With DFT-r2SCAN, we obtain for the (110) face of Rb$_{2}$Cd$_{2}$SSe$_{2}$ (No. 12) (8.1 Å film) an electron affinity of 2.12 eV. With DFT (LDA), we obtain for the (11$\bar{2}$0) face of ordered Cd$_{0.8}$Zn$_{0.2}$S (No. 160) (4.0 Å film) an electron affinity of 3.90 eV. Calculations on the (001) face of gallium vanadate (No. 12) (18.6 Å film) with DFT-HSE06 yield an electron affinity of 4.16 eV. Calculations on the (100) face of In$_{2}$GaAsSb$_{2}$ (No. 119) (4.4 Å film) with r²SCAN+D3(BJ) yield an electron affinity of 3.88 eV. Calculations on the (100) face of BeHg$_{2}$Te$_{3}$ (No. 36) (13.1 Å film) with DFT-PBEsol yield an electron affinity of 3.90 eV. With EV93, we obtain for the (010) surface of Cs2Cd2OSe2 (C2/m) (4.3 Å film) an electron affinity of 1.34 eV. With DFT-r2SCAN, we obtain for the (010) face of ScAsTe (No. 62) (7.8 Å film) an electron affinity of 4.30 eV. Calculations on the (11$\bar{2}$0) face of InGa$_{4}$NAs$_{4}$ (No. 160) (3.9 Å film) with DFT-HSE06 yield an electron affinity of 3.23 eV. Calculations on the (10$\bar{1}$0) face of rhombohedral sodium azide (8.4 Å film) with DFT-PBEsol yield an electron affinity of 2.21 eV. With DFT-PBEsol, we obtain for the (11$\bar{2}$0) face of CsCaSbBr$_{6}$ (No. 149) (7.3 Å film) an electron affinity of 3.97 eV. With DFT-HSE06, we obtain for the (010) face of ScBiSe$_{3}$ (No. 11) (7.9 Å film) an electron affinity of 3.96 eV. With HISS, we obtain for the (10$\bar{1}$0) face of cesium hexachlorostannate (No. 164) (18.7 Å film) an electron affinity of 2.97 eV. Calculations on the (100) face of indium sulfide (No. 11) (12.4 Å film) with DFT (LDA) yield an electron affinity of 5.83 eV. With optB86b-vdW, we obtain for a (11$\bar{2}$0) surface slab of Mg$_{2}$PbS$_{3}$ (about 8 Å thick (on the ordered crystal's own axes)) an electron affinity of 3.34 eV. With DFT-HSE06, we obtain for the (010) face of yttrium disulfide (No. 12) (6.4 Å film) an electron affinity of 2.65 eV. Calculations on the (11$\bar{2}$0) face of MgPb$_{3}$S$_{4}$ (No. 166) (4.0 Å film) with DFT-r2SCAN yield an electron affinity of 2.60 eV. With HSE06+D3, we obtain for a sheet of ZrSn2S5Se (Cm) (1 layer) an electron affinity of 5.35 eV. With r²SCAN+SOC, we obtain for the (11$\bar{2}$0) face of RbAlSbH (No. 160) (4.4 Å film) an electron affinity of 1.86 eV. Calculations on a sheet of Mo2S2SeTe (C2/m) (1 layer) with optB86b-vdW (remark: doubtful) yield an electron affinity of 3.71 eV. Calculations on a 2D sheet of ordered InTe$_{0.5}$Se$_{0.5}$ (No. 8) (1 layer) with HISS (remark: doubtful) yield an electron affinity of 3.55 eV. With MVS, we obtain for a 2D sheet of HgTeSe$_{2}$ (No. 12) (5 layers) an electron affinity of 4.28 eV. Calculations on the (001) face of KLiCu$_{2}$Br$_{4}$ (No. 23) (4.2 Å film) with DFT-PBEsol yield an electron affinity of 2.70 eV. With r²SCAN+SOC, we obtain for the (001) surface of SrPo (Fm-3m) (10.1 Å film) an electron affinity of 2.35 eV. Calculations on the (100) face of CaAg$_{2}$SiSe$_{4}$ (No. 23) (14.1 Å film) with DFT-r2SCAN yield an electron affinity of 4.50 eV.